DFT results

DFT-r2SCAN run on TiC in Fm-3m, interstitial He, another low site, He takes a site of C and pushes that atom out, He next to 6 Ti and 4 C, host C displaced off the lattice sites, 0.43 Å from the nearest ideal C site finished: closest He-Ti contact = 2.14 angstrom, closest He-C contact = 2.51 angstrom